Calculated properties

Li2UN2 (space group P-3m1) / DFT (r2SCAN) / largest atomic moment: 1.62 μB / magnetisation: 0.00 T / size of the spin polarisation at Fermi level: 0.0 % / lead of parallel spins over the best other order: -18 meV per magnetic atom
KCuF4 (space group P21/m, #11) / DFT (r2SCAN) / largest atomic moment: 1.10 μB / magnetisation: 0.00 T
Ca2PtRhO6 (space group P21/c, #14) / DFT (r2SCAN) (remark: the magnetic order is undecided) / largest atomic moment: 0.45 μB / magnetisation: 0.10 T / size of the spin polarisation at Fermi level: 100 % / lead of parallel spins over the best other order: 0.0 meV per magnetic atom
CoF3 (cobalt trifluoride) (space group C2, #5) / r2SCAN+U / largest atomic moment: 3.11 μB / magnetisation: 0.17 T / lead of parallel spins over the best other order: -121 meV per magnetic atom; vs lab value: CoF3 (R-3c): ordered moment 4.4 μB (for Co, 4.2 K)
RbMnCrS2 (space group Cmme, #67) / DFT (r2SCAN) / largest atomic moment: 3.85 μB / magnetisation: 0.00 T
ScCm3O6 (space group P21/c, #14) / DFT (r2SCAN) / largest atomic moment: 6.32 μB / magnetisation: 0.57 T / lead of parallel spins over the best other order: -21 meV per magnetic atom
CrVW2O8 (space group Cmmm) / r2SCAN+U / largest atomic moment: 2.47 μB / magnetisation: 0.63 T
LiFeF4 (space group I-4) / r2SCAN+U / largest atomic moment: 3.88 μB / magnetisation: 0.00 T / lead of parallel spins over the best other order: 0.0 meV per magnetic atom